First-principles data

monoclinic As6SbSn5 [Cm, #8] (+0.5% biaxial strain parallel to (100)) was studied in vdW-DF-cx, where its density of states within about 0.4 eV of the Fermi energy equals 0.396 states/eV per atom.
hexagonal STe2V2 [P-6m2, #187] ([1-100]–[11-20] shear strain: +5.4%) was studied in r2SCAN+rVV10, where its theoretical bandgap energy equals 0.00 eV.